Computed values

Mn3Co4Ge2 [P-3m1, trigonal] | r2SCAN meta-GGA | magnetic moment: 1.65 μB/atom
KVCl6 [R-3, rhombohedral] | r2SCAN meta-GGA (remark: without LO-TO splitting) | highest zone-center phonon: 349 cm-1
ZrHfZn [I4mm, tetragonal] | r2SCAN meta-GGA | formation energy: -0.20 eV/atom
ZrSi2N4 [R3m, rhombohedral] | PET-OMAD-S+D3(BJ) (machine-learned potential) | volume: 10.0 Å³/atom
VGa [Cmcm, orthorhombic], on the lattice of TaGa | r2SCAN meta-GGA | lowest optical phonon at the zone centre (negative if imaginary): 36.30 cm⁻¹
Ba2SeS2 [C2/m, monoclinic] | r2SCAN meta-GGA | lattice constant a: 8.108 Å | lattice constant b: 6.063 Å | lattice constant c: 6.471 Å | density: 4.429 g/cm³ | mean distance to the nearest neighbour: 2.821 Å | β of the conventional cell: 100.0 °
Ta3CuAl2 [P2/m, monoclinic] | DFT (PBEsol) | bulk modulus: 174 GPa
Ti4ZrN4 [I4/m, tetragonal], -4.5% biaxial strain in the (001) plane | r2SCAN meta-GGA | lattice constant a: 6.565 Å | lattice constant c: 4.381 Å | density: 5.958 g/cm³ | mean distance to the nearest neighbour: 2.024 Å | shortest distance from Ti to its first shell of neighbours: 2.008 Å | longest distance from Ti to its first shell of neighbours: 2.190 Å